DFT results

compound  system  theory  remark  result
gas-phase proton-transfer reaction ScCl<sub>3</sub> + HCOOH → Sc(HCOO)Cl<sub>2</sub> + HCl  -  PBE0-D3(BJ)//ωB97X-D3(BJ)  the same calculation in ωB97M-V missed its lab check on activation energies; the saddle lies below the separated products  activation enthalpy at 298 K (from separated reactants, singlet path) -70.1 kJ/mol
gas-phase oxidative addition Pt(CH3)2(cod) + H2O → PtH(CH3)2(cod)(OH)  cod: 1,5-cyclooctadiene  ωB97M-V//ωB97X-D3(BJ)  this method missed its lab check on activation energies  activation enthalpy at 298 K (from separated reactants, singlet path) 191.6 kJ/mol
the gas-phase reaction TaCl4(NEtMe) → TaHCl4 + MeN=CHMe  -  CCSD(T)//PBE0-D3(BJ)  not checked against measurements; the saddle lies below the separated products  activation enthalpy at 298 K (one step) 158.5 kJ/mol
gas-phase reaction CoCp(CO) + SiF(OH)(OSiH3)2 → CoH(OSiF(OSiH3)2)Cp(CO)  second reactant: a molecular model of a silanol beside a fluoride; surface modeled: silica  PBE0-D3(BJ)//ωB97X-D3(BJ)  not checked against measurements  activation enthalpy at 298 K (from separated reactants, triplet path) 107.4 kJ/mol
gas-phase reaction ZnH(NEt2) → ZnH(NHEt) + C2H4  -  ωB97M(2)//PBE0-D3(BJ)  not checked against measurements  activation enthalpy at 298 K (one step) 274.2 kJ/mol
gas-phase reaction CH3CH2OH + SiH(NH2)3 → H2 + Si(NH2)3(OCH2CH3)  second reactant: a molecular model of a hydride on nitride; surface modeled: silicon nitride  CCSD(T)//ωB97X-D3(BJ)  not checked against measurements  activation enthalpy at 298 K (from separated reactants, singlet path) 106.4 kJ/mol
the gas-phase protolysis Al(CH3)2Cl + HI → Al(CH3)2I + HCl  -  PBE0-D3(BJ)//ωB97X-D3(BJ)  the same calculation in ωB97M-V missed its lab check on activation energies; the saddle lies below the separated products  activation enthalpy at 298 K (from separated reactants, singlet path) -20.0 kJ/mol
gas-phase reaction GaH2(NEt2) → GaH + HNEt2  -  r2SCAN-D4//PBE0-D3(BJ)  not checked against measurements  activation enthalpy at 298 K (one step) 223.0 kJ/mol